Crystal & Symmetry & Method & Remark & ΔH$_{f}$ [eV per atom] & expt. \\
\hline
Mg$_{2}$CoAg & P4/mmm, no. 123 & DFT-PBEsol & - & 0.02 & - \\
Ti$_{6}$Ga$_{2}$C & P$\bar{6}$2m, no. 189 & GAM & - & -0.37 & - \\
Sc$_{2}$Cu$_{2}$S$_{2}$TeSe & Cm, no. 8 & SevenNet-l3i5+D3(BJ) (machine-learned potential) & - & -1.16 & - \\
CsTlGeCl5Br & Imm2 & rSCAN & doubtful: it includes the strain energy of another functional's geometry & -1.33 & - \\
W$_{6}$PtGa & Pm$\bar{3}$, no. 200 & PET-OMat-S (machine-learned potential) & - & 0.04 & - \\
Y$_{3}$NiZn$_{2}$Al$_{3}$ & P$\bar{6}$2m, no. 189 & DFT (r2SCAN) & - & -0.59 & - \\
magnesium iodide & R$\bar{3}$m, no. 166 & rVV10 & - & -1.39 & MgI2 (P-3m1): formation enthalpy -86.8 kcal/mol (298 K) \\
VNb$_{3}$C$_{2}$P$_{2}$ & P3m1, no. 156 & DFT-PBEsol & - & -0.85 & - \\